DFT results

Formula, Symmetry, System, Method, Remark, Maximum zone-center phonon frequency (no LO-TO splitting) [cm-1]
Ti3SbTe6, R-3, -, PET-OMat-S (machine-learned potential), without LO-TO splitting, 255
MgSc2SnO6, R3, -, rigid-ion Morse (force field), without LO-TO splitting, 757
Cd4HgZnTe6, P3m1, -, SG4, without LO-TO splitting, 182
ordered SrMg0.5Cd1.5, Cm, -, PET-OMat-S (machine-learned potential), without LO-TO splitting, 192
SrCa2Cu9, R-3m, -, MACE-MPA-0 (machine-learned potential), without LO-TO splitting, 201
LiCoC2O6, R-3, -, DFT-HSE06, without LO-TO splitting, 1490
K5H4Cl, R-3m, -, DFT-PBEsol, without LO-TO splitting, 749
In3Ga2As3Sb2, Imm2, -, MACE-MPA-0 (machine-learned potential), without LO-TO splitting, 217
ordered Al0.6In0.4N, Immm, on the lattice of Sc3In2N5, DFT-PBEsol, without LO-TO splitting, 600
YGaGe, P63/mmc, -, PET-OMAD-S (machine-learned potential), without LO-TO splitting, 269
CrMn2Ir3, Amm2, -, MACE-MPA-0 (machine-learned potential), without LO-TO splitting, 246
C26H20N2O4Se4, C2/c, -, rVV10, without LO-TO splitting, 3122